Calculated properties

Al3 Ga1 N4 [No. 215], +3.6% shear strain between [001] and [110] by DFT (PBE) -> orientationally averaged effective hole mass (harmonic average) 0.670 m_e